First-principles data

freestanding HfO2 membrane with (110) faces and 6 cation layers, derived from the tetragonal P42/nmc polymorph, indexed on a 3.6 × 3.6 × 5.2 Å cell, with 1 HCl taken up on each face per 26 Å² cell / PBEsol on r2SCAN+rVV10 geometries (remark: not checked against measurements; the film left that phase as it relaxed, and what it became depends on the search; sensitive to the arrangement of H) / absolute vacuum-level difference between the two surfaces 0.00 eV